{"formula": "greenockite (cadmium monosulfide)", "case": "Bi replacing Cd (Bi_Cd)", "xc": "DD-RSH-CAM", "dNN(Bi–S) at q = +2 [Å]": 2.59, "off-centre displacement of the Bi atom at charge +2 [Å]": 0.05, "dNN(Bi–S) at q = +1 [Å]": 2.67, "off-centre displacement of the Bi atom at charge +1 [Å]": 0.03, "dNN(Bi–S) at q = 0 [Å]": 2.67, "off-centre displacement of the Bi atom at charge 0 [Å]": 0.69}